At the MACE-MPA-0 (machine-learned potential) level, Ti4N2PSe (P-6m2) shows a heat of formation of -1.41 eV per atom.